compound & symmetry & theory & volume [Å³/atom] \\
\hline
CuPt-ordered InP₀.₅As₀.₅ & R3m & PBE+D3(BJ) & 27.3 \\